At the r2SCAN+SOC level, neutral interstitial hydrogen (H_i) in Nb-W-Mo compound NbWMo2 (No. 123) (32-atom cell, chemical potentials of the pure elements) (remark: doubtful: it includes the strain energy of another functional's geometry) shows a formation energy of 0.30 eV. At the MACE-MPA-0 (machine-learned potential) level, a neutral Se-on-Te antisite in TiPtSe3Te (P3m1) (24-atom cell, from the pure elements) (remark: doubtful: it includes the strain energy of another functional's geometry) shows a formation energy of -0.22 eV. According to HSE06, a neutral tin antisite on the indium site (Sn_In) (site 3 of 4) in In-Sn-Bi compound In9Sn2Bi (No. 123) (24-atom cell, chemical potentials of the pure elements) (remark: doubtful: it includes the strain energy of another functional's geometry) has a formation energy of 0.15 eV. At the r2SCAN+SOC level, a neutral gallium antisite on the germanium site (Ga_Ge) (site 5 of 5) in titanium gallium germanide (Ti4GaGe7) (No. 5) (48-atom cell, chemical potentials of the pure elements) (remark: doubtful: it includes the strain energy of another functional's geometry) shows a formation energy of -0.12 eV. According to SevenNet-l3i5 (machine-learned potential), a neutral silicon vacancy (V_Si) (site 3 of 3) in zirconium cobalt silicide (ZrCoSi3) (No. 65) (50-atom cell, chemical potentials of the pure elements) has a formation energy of 1.25 eV. According to MACE-MPA-0 (machine-learned potential), a neutral Mo vacancy in MoCoP (Pnma) (24-atom cell, from the pure elements) has a formation energy of 1.31 eV. At the PET-MAD-S 1.6 (machine-learned potential) level, a neutral In-on-Sc antisite in ScIrCoIn (F-43m) (32-atom cell, from the pure elements) shows a formation energy of 2.04 eV. According to r2SCAN+D3(BJ), a neutral C vacancy in YC3O6H3 (R3m) (26-atom cell, from the pure elements) has a formation energy of 4.78 eV.